Formula; Case; Functional; Magnetic moment within the SiF's atomic spheres (at 100.3 fs) [μB]; Magnetic moment within the SiF's atomic spheres (at 125.8 fs) [μB]
hydrogen-terminated silicon (100)-(2×1) with singly capped dimer atoms and 5.1 × 10¹⁴ cm⁻² of fluorine in place of hydrogen; recoil ejection of SiF from the surface, single trajectory, recoil energy 8.61 eV, whole SiF group kicked along the outward surface normal, 3 Si–Si bonds to the surface, group's Si atom 1.52 Å below the topmost atom, 1.18 nm² cell, 0 K; r2SCAN molecular dynamics; 0.12; 0.21